{"formula": "free-standing (001) slab of polar orthorhombic (Pca21) ZrO2 with 6 cation layers", "case": "polar axis c, 1×2 cell, with 2 × (OH⁻ added on the positive face and H⁺ added on the negative face), doped with 1 La for Zr and 1 interstitial H per 53 Å² cell, dopants in the middle layers", "xc": "PBEsol on r2SCAN+rVV10 geometries", "remark": "not checked against measurements; includes a rearrangement of a face", "doping reaction energy (reactants: H2O and hexagonal La2O3, by-product: monoclinic ZrO2) [eV per La]": -0.306}